Computed values

gas-phase dissociative ionization e⁻ + MoCpH → MoH⁺ + Cp + 2 e⁻ by B2GP-PLYP-D3(BJ)//ωB97X-D3(BJ) (remark: not checked against measurements; a ground state's spin is unsure) => thermodynamic threshold (T = 0 K) 10.90 eV